First-principles data

intermetallic Mg$_{3}$Ag$_{7}$Ga$_{2}$ (space group I4/mmm, tetragonal) / r²SCAN / wavelength (dip in reflectance): 530 nm / reflectance (dip in reflectance): 61 %
W2Rh (space group I4/mmm) / r²SCAN / wavelength (dip in reflectance): 560 nm / reflectance (dip in reflectance): 59 %
intermetallic MgRuIn (space group Cmcm, orthorhombic) / r²SCAN / wavelength (dip in reflectance): 390 nm / reflectance (dip in reflectance): 39 %
CaCu$_{4}$Si$_{3}$ (calcium copper silicide) (space group P4/mmm, tetragonal) / r²SCAN / wavelength (dip in reflectance): 450 nm / reflectance (dip in reflectance): 20 %